{"formula": "Li2Mg2TlGaO6", "sg": "C2", "case": "+1.5% biaxial strain in the (001) plane", "xc": "MACE-MPA-0 (machine-learned potential)", "elastic strain energy [meV atom⁻¹]": 3.454, "average in-plane stress (tensile positive) [GPa]": 3.482}
{"formula": "orthorhombic Ti-Pd-In compound TiPdIn", "sg": "Cmcm", "case": "keeping the HfPdIn lattice", "xc": "HISS", "theoretical bandgap [eV]": 0.00}
{"formula": "orthorhombic Mo-Cu-Al compound MoCuAl", "sg": "Imma", "xc": "PBEsol", "softest optical mode frequency at q = 0 (negative if unstable) [cm-1]": 116.1, "electron-phonon coupling parameter": 0.366, "average distance an electron travels between collisions at room temperature [nm]": 4.638}
{"formula": "tetragonal cobalt nickel gallium germanide CoNi3Ga4Ge4", "sg": "I-42m", "case": "-1.2% uniaxial strain parallel to [110]", "xc": "r2SCAN", "V/N [Å³/atom]": 14.3}
{"formula": "monoclinic In2GaAlSbAs2P", "sg": "Cm", "xc": "PBEsol", "V/N [Å³/atom]": 26.1}
{"formula": "Zr2TaN3", "sg": "Immm", "xc": "PBEsol", "compression modulus [GPa]": 297}
{"formula": "rhombohedral indium gallium phosphide InGa3P4", "sg": "R3m", "xc": "PET-OMat-S (machine-learned potential)", "V/N [Å³/atom]": 22.2}
{"formula": "orthorhombic tin silicide SnSi3", "sg": "Cmcm", "case": "-3% biaxial strain in (001), no Poisson relaxation", "xc": "AM05", "N(E) within ~0.2 eV of E_F [states/eV per atom]": 0.137}